Calculated properties

We ran r2SCAN + SOC on In3SeCl7 in P3m1 and found that its valence-band spin splitting is 37 meV, its energy separation of the spin-split conduction bands is 0.00 meV and its spin-splitting parameter α of the conduction band is 0.10 eV Å.